DFT results

A tin substitutional on aluminum (Sn_Al) in corundum (aluminum(III) oxide) (charge 0, spin 1/2, about C3 symmetry, nucleus: Al with 6 O at 1.82 to 1.99 Å, 3.19 Å from the atom with the most spin, mean of 3 alike) was studied in DD-PBE0 on HSE06 geometries (remark: this charge is never the stable one; the isotropic part lacks core polarization), where its isotropic ²⁷Al hyperfine coupling a equals -3.15 MHz and its axial ²⁷Al hyperfine coupling b (A∥ = a + 2b) equals 0.44 MHz. Antisite nitrogen on the aluminum sublattice (N_Al) in wurtzite aluminium nitride (P6₃mc) (charge -1, spin 1/2, about Cs symmetry, nucleus: Al with 4 N at 1.87 to 1.95 Å, 2.33 Å from the atom with the most spin, mean of 2 alike) was studied in PBEsol on HSE06 geometries (remark: the isotropic part lacks core polarization), where its isotropic ²⁷Al hyperfine coupling a equals 19.9 MHz and its axial ²⁷Al hyperfine coupling b (A∥ = a + 2b) equals 1.83 MHz.